tetragonal CdSnS2 (space group No. 99) | HSE06 hybrid DFT | computed bandgap energy 0.00 eV